Calculated properties

When the surface reaction CCN_ads → CN_ads + C_ads at the Al/Co-terminated (110) surface of CoAl is calculated with harmonic transition-state theory on r²SCAN+rVV10//rev-vdW-DF2 (remark: the same calculation in rev-vdW-DF2 missed its lab check on barriers; the slab's lower magnetic state isn't used), the log10 of the backward rate constant in s⁻¹ (300 °C, per site at unit coverages) is -5.3.

When the elementary step BH3* + F* → BH2* + HF* on Pt(111) is calculated with harmonic transition-state theory on rev-vdW-DF2 (remark: this method missed its lab check on barriers; only an estimate, as no saddle converged), the log10 of the backward rate constant in s⁻¹ (300 °C, per site at unit coverages) is 5.4.

We ran harmonic transition-state theory on optB88-vdW//rev-vdW-DF2 on the reaction CHC* → C2* + H* on Ru/Si-terminated CsCl-type RuSi(110) precovered with 14.4 Si per nm² (0.97 nm² cell) (remark: the same calculation in rev-vdW-DF2 missed its lab check on clean surfaces' barriers; the surface itself rearranges; the barrier may be too high, as the path starts above the reactants' lowest state) and found that its log10 of the backward rate constant in s⁻¹ (300 °C, per site at unit coverages) is 2.3.

When the reaction Ti(cyclo[CCHCHCHCH])(Cp)* → Ti(Cp)* + cyclo[CCHCHCHCH]* on Si/Ti-terminated Ti5Si3(0001) is calculated with harmonic transition-state theory on RPBE//rev-vdW-DF2 (remark: the program warned about an electronic state; the path may rise further; only an estimate, as no saddle converged), the log10 of the backward rate constant in s⁻¹ (300 °C, per site at unit coverages) is 3.2.